Pt2Si (I4/mmm), Co substituting for Pt, 1 in 16
functional: HSE06
remark: doubtful: the cell's symmetry or starting geometry may have kept it from a lower structure
substitutional energy: 1.31 eV